Calculations on HBr/GaN(10-10)-(OH,H) with one OH on every top Ga and one H on every top N (coverage 1.01 per nm², reacted: split into Br (unbound) and H (on O), 1 Br-H bond opened) with rev-vdW-DF2//r2SCAN+rVV10 (remark: not checked against measurements; other products may be lower) yield an E_ads for reactive adsorption from the gas phase (negative if exothermic) of -0.96 eV.